DFT results

LiMn4O8 (P212121) by r²SCAN+U → largest atomic magnetic moment 3.36 Bohr magnetons, magnetization 0.00 T, energy of the lowest non-ferromagnetic order relative to the ferromagnetic state -5 meV per magnetic atom
CaAl2O4-II by derived from HSE06, and from the study of self-trapping (r²SCAN, with the carrier's self-interaction removed), with any spin-orbit correction → computed Eg (incl. any SOC shift) − STH level depth 3.12 eV
Co4AlGe3 (R3), (2-1-13) face by DFT (r2SCAN) → surface energy 1.53 J/m²
ScFeC2 (P4/nmm), He in an interstitial position by DFT (r2SCAN) → change in total magnetization of the cell upon insertion of one He atom 0.69 Bohr magnetons
YAgTe2 (P-421m), neutral Ag vacancy by r²SCAN+rVV10 → net moment change per monovacancy (ΔM_vac) 0.00 Bohr magnetons
antiperovskite Sc3PbB by r²SCAN+rVV10 → E_form -0.64 eV atom⁻¹
Sn4Sb2P (R-3m) by r²SCAN+rVV10 → G 35 GPa, elastic modulus (E) 85 GPa
Pd4Cu3Si (I4/mmm), (100) face by DFT (r2SCAN) → surface energy 1.44 J/m²
Y2C electride (R-3m) by DFT (r2SCAN) → net spin moment 0.10 μB/atom
YbB2 (P6/mmm) by DFT (r2SCAN) → elongation ratio of the Wulff shape 1.13, equilibrium crystal shape (ECS) flatness 1, average surface energy of the equilibrium crystal shape 1.707 J/m², ΔEf (5 nm particle) -0.335 eV atom⁻¹, particle sphericity from the Wulff construction 0.93
Sc3AlN2 (P63/mmc) by hybrid DFT (HSE06) → computed electronic band gap 0.00 eV
Ti3AlC2 (P63/mmc), dilute S solute by DFT (r2SCAN) → heat of solution of sulfur on the carbon sublattice -1.97 eV, enthalpy of solution of S substituting for C at the solubility limit 1.36 eV, relaxation volume of S on the C site 8.6 Å³